Calculated properties

otherwise bare amorphous HfO2 slab carrying 2.5 adsorbed HCl per nm², removal of one surface atom as H2O(g), surface area of 1.20 nm² per cell by rev-vdW-DF2//r²SCAN+rVV10 (remark: not checked against measurements; a rebuilt layer, which a real surface needn't reach; an upper bound; one patch of a glass that a learned potential made) -> removal energy (at the easiest site found, with any ligands taken from the surface) 1.29 eV
gas-phase ligand-exchange reaction SiF4 + Si2H6 → SiHF3 + SiH3SiH2F by CCSD(T)//ωB97X-D3(BJ) (remark: not checked against measurements) -> reaction enthalpy at 298 K 30.1 kJ/mol
single Cu atom on free-standing monolayer 1H-MoSe2 with one Se of the top layer substituted by O by rev-vdW-DF2 on r²SCAN+rVV10 geometries (remark: the same calculation in r2SCAN+rVV10 missed its lab check) -> binding energy (at its deepest site, against the free atom, positive if bound) 1.20 eV, energy relative to an adatom on the pristine sheet (at its deepest site) 0.02 eV
AlRu (space group Pm-3m), Zr occupying the Al site at the (110) glide plane, sheared to the top of the [001] slip barrier, by RPBE on r²SCAN geometries (remark: not checked against measurements; the reference site may not be converged; the straight path's top, though a path that relaxes sideways is lower) -> segregation energy (on the site nearest the fault plane, negative if bound) 0.190 eV, segregation energy (on the lowest site near the fault, negative if bound) -0.004 eV